compound	symmetry	method	result
Ag4 Ga2 Mg3	C2/m	r²SCAN	formation energy -0.1 eV/atom
Ni2RuRh	Cm	r²SCAN	volume 12 Å³/atom